Computed values

bare Pd(111) slab, surface Pd atom (bonded to 9 Pd, and to 2 C of the adsorbate; 0.1 Å above the adsorbate-free surface's top heavy atom; one of 2 alike) beside reacted MgCp2 (split into C5H5Mg (on Pd) and C5H5 (on Pd)), coverage 0.95 per nm²
functional: r²SCAN+rVV10
remark: other products may be lower
shortest Pd–Pd bond length: 2.75 angstrom
Pd-Pd bond length (max): 2.86 angstrom
smallest r(Pd–C) to the adsorbed species: 2.19 angstrom
longest Pd–C bond length to the adsorbate: 2.23 angstrom